Calculated properties

DFT (r2SCAN) gives ScRhIn2 (I4/mmm) a ρλ product along the least favorable axis of 17.1 ×10⁻¹⁶ Ω m².